DFT results

DFT-LDA predicts that HfZr$_{2}$Ru$_{4}$Ge$_{2}$Si$_{2}$ (space group #71) (remark: doubtful: it includes the strain energy of another functional's geometry) has a formation enthalpy of -0.74 eV/atom.